First-principles data

We ran PBE on Pb5STe4 (I4/mmm, No. 139) (at 1.5 gigapascals) and found that its volumetric change is -3.446 %.